HSE gives the (11-20) surface of BaSr2Cu (R-3m) (6.5 Å film) a theoretical E$_{gap}$ of 0.00 eV. GGA-PBEsol predicts that monoclinic CoIrPt$_4$Al$_8$ (C2/m) has a mean density of states in a window of roughly ±0.4 eV centred on E$_F$ of 0.202 states/eV per atom and an alloy formation enthalpy from the R$\bar{3}$m parent compounds CoPt$_2$Al$_4$ and IrPt$_2$Al$_4$ of 2.986 meV per atom.